Calculated properties

- orthorhombic NiSi (space group Pnma), +6.75% shear strain between [001] and [010]: HSE theoretical VBM–CBM gap 0.0 eV [expt.: unstrained NiSi (Pnma): band gap = 0 eV (metallic, no gap)]